DFT results

At the r2SCAN+rVV10 level, the reaction Si-Si + HCl → Si-Cl + H-Si of one molecule with one Si-Si bond in hydrogenated amorphous silicon (a-Si:H) containing 10% hydrogen (H₁₂Si₁₀₈ supercell) (for cleavage of one 2.29 Å bond selected for a low saddle-point energy, between the attacked Si (bonded to 4 Si) and the leaving Si (bonded to 4 Si, at 62°, 111° and 138° to the bond)) (remark: a learned potential made the glass; some cells of the glass have a lower form) shows a ΔZPE of the pre-reaction complex (vs. free molecule + bare glass) of 0.03 eV.